1. HgAl₂Ga₂Sb₄Te in #6: SevenNet-l3i5 (machine-learned potential) formation energy referenced to the R3m phases of HgGa₄Sb₄Te and HgAl₄Sb₄Te 0.036 meV atom⁻¹
2. HgAlGa3Sb4Te in Pm: HSE formation energy referenced to the R3m phases of HgGa₄Sb₄Te and HgAl₄Sb₄Te -0.793 meV atom⁻¹